DFT results

1. LaPtAuAl2, (100) film, about 9 Å thick (on the ordered crystal's own axes), with Mg for the outermost Al: DFT-PBEsol mean distance to the nearest neighbour 2.636 Å, height between the outermost atoms 7.586 Å, distance from a replaced site to the nearest atom of the rest of the film 2.666 Å
2. MnSbTe (P3m1), 2D sheet, 1-layer: rVV10 formation energy 0.2 eV/atom
3. CaLu2Po4 (P2/m): hybrid DFT (HSE06) computed widest gap near the Fermi level 1.089 eV, computed gap between filled and empty levels 1.089 eV
4. Sc4SiPS2 (I-4m2), (100) surface, 13.1 Å film: HISS density of states within about 0.2 eV of the Fermi level 0.172 states/eV per atom
5. Hf2MnPd9 (P4/mmm), Sc substituting for Hf, 1 in 4: DFT (r2SCAN) substitution energy 0.2 eV
6. CdBa, (110)-oriented film, around 9 angstroms thick, outermost barium swapped out for strontium: DFT (LDA) density of states within about 0.2 eV of the Fermi level 0.839 states/eV per atom
7. ordered GaTe₀.₆₂₅S₀.₃₇₅ (P3m1), N_{S} (site 2 of 3), site fraction 1/9: r2SCAN+D3(BJ) substitution energy 3.0 eV
8. ordered Zn₀.₃₇₅Cd₀.₆₂₅S (Pm): DFT (r2SCAN) formation energy -0.8 eV/atom
9. CsC₂N₅ (C2/c), (0 0 1) facet, 12.0 Å thick: SevenNet-0+D3(BJ) (machine-learned potential) surface energy 0.1 J/m2
10. RuV₈ (I4/mmm), (1 0 1) facet, 5.6 Å thick: WC computed band gap 0.0 eV
11. InZnZr₄C₂ (P-6m2): DFT-PBEsol density of states within about 0.2 eV of the Fermi level 0.670 states/eV per atom
12. Pt₂ScY (P2₁/m): HISS density of states within about 0.4 eV of the Fermi level 0.420 states/eV per atom
13. Sn₄MoNb (I4/mcm): DFT-PBEsol density of states within about 0.4 eV of the Fermi level 0.590 states/eV per atom
14. CaSb₂F₁₂, 2D sheet: SOGGA electron affinity 5.5 eV
15. ordered In₀.₂Ga₀.₈P₀.₈As₀.₂ (Cm), (0 1 0) facet, 5.9 Å thick: hybrid DFT (HSE06) mean distance to the nearest neighbour 2.369 Å, distance between the film's outermost nuclei 4.515 Å, shortest distance between two atoms 2.317 Å
16. WZr₁₄Hf₃P₁₈ (C2): DFT-PBEsol density of states within about 0.4 eV of the Fermi level 0.509 states/eV per atom
17. Fe₂ScBa₃O₉ (P-3m1), V_{Ba}× (site 1 of 2), supercell size: 30 atoms: r2SCAN+rVV10 (remark: doubtful: the cell isn't fully relaxed) density of states within about 0.4 eV of the Fermi level 0.231 states/eV per atom, spin polarisation near the Fermi level 6.23 %, net spin moment of the cell 13.35 μB, largest spin moment on one atom 2.676 μB
18. D022 vanadium trialuminide, Pb_{Al} (site 1 of 2), site fraction 1/27: DFT (LDA) density of states within about 0.4 eV of the Fermi level 0.380 states/eV per atom
19. argutite (germanium oxide), Mo_{Ge}, site fraction 1/16: hybrid DFT (HSE06) (remark: doubtful: it includes the strain energy of another functional's geometry) substitution energy 0.1 eV
20. MoNbTi (P3m1), (11-20) facet, 11.2 Å thick: DFT-PBEsol density of states within about 0.2 eV of the Fermi level 1.201 states/eV per atom
21. ordered Pb₄CdSe₀.₅S₂.₅Te₂ (Cm): DFT-PBEsol formation energy -0.4 eV/atom
22. barium metastannate (I4/mcm): DFT-PBEsol lattice constant a 5.833 Å, lattice constant c 8.250 Å
23. ZrLiSe₂ (P-3m1), (11-20) facet, 11.0 Å thick: hybrid DFT (HSE06) (remark: doubtful: it includes the strain energy of another functional's geometry) surface energy 0.6 J/m2
24. In₄AgY₅ (P4/mmm), (1 1 0) facet, 10.0 Å thick: r2SCAN+SOC work function 3.5 eV
25. Pt₂IrLa₃ (C2/m): DFT (r2SCAN) lattice constant a 13.92 Å, lattice constant b 4.598 Å, lattice constant c 9.802 Å, density 10.58 g/cm³, mean distance to the nearest neighbour 2.913 Å, β of the conventional cell 91.05 °
26. Na2BaMgP2O8 (P-3), Sb substituting for P, 12.5% Sb: DFT-PBEsol (remark: doubtful: the cell isn't fully relaxed) computed widest gap near the Fermi level 3.688 eV, computed gap between filled and empty levels 3.688 eV
27. CsRbTlSb (Imm2), (010) surface, 12.4 Å film: hybrid DFT (HSE06) electron affinity 1.5 eV
28. Sc₈C₃O (R-3m): vdW-DF density of states within about 0.4 eV of the Fermi level 0.691 states/eV per atom
29. AgBaF₆ (C2/m), (0 1 0) facet, 7.7 Å thick: DFT (LDA) (remark: doubtful) surface energy 0.4 J/m2
30. CuGe2As3 (Cc), (010) surface, 11.9 Å film: hybrid DFT (HSE06) electron affinity 4.7 eV
31. AlOs, (110)-oriented film, thickness ≈ 11 Å: PBEsol+SOC work function 5.0 eV
32. AlB₂P₂As, (100)-oriented film, thickness ≈ 9 Å, indices referred to the ordered cell, Sb substituted for the outermost As: mTASK density of states within about 0.2 eV of the Fermi level 0.098 states/eV per atom